Pd₂AsTe (P-6m2, No. 187); optB86b-vdW (remark: doubtful: it includes the strain energy of another functional's geometry); heat of formation: -0.28 eV/atom
Sr₄Mg₃Ag (P4/mmm, No. 123), (110) face, d_slab = 14.3 Å; GGA-PBEsol; surface energy σ: 0.56 J/m²
BaAlGe (P-6m2, No. 187), neutral aluminum vacancy (V(Al)), 24-atom supercell; AM05; density of electronic states g(E) within roughly 0.4 eV on either side of the Fermi level: 0.556 states/eV per atom
AuGaTe2 (I-42d); SCAN; calculated band gap: 0.00 eV
Cu₄MoWSe₈ (I-4m2, No. 119); r2SCAN+rVV10; enthalpy of mixing ΔH_mix from the P-42m end members Cu₂MoSe₄ and Cu₂WSe₄: 0.076 meV per atom
thallium manganese chloride (TlMnCl₃) (Pnma, No. 62); optPBE-vdW; magnetic moment per atom: 1.00 μ_B/atom
PbTe₃ (P4/nmm, No. 129), bismuth dopant on a lead site (Bi(Pb)), 1 out of 8; LAK; density of electronic states g(E) within roughly 0.4 eV on either side of the Fermi level: 0.412 states/eV per atom
YHfPt₆ (P4/mmm, No. 123), neutral platinum vacancy (V(Pt)) (next to 8 Pt and 4 Y), 32-atom supercell; GGA-PBEsol; density of electronic states g(E) within roughly 0.4 eV on either side of the Fermi level: 0.479 states/eV per atom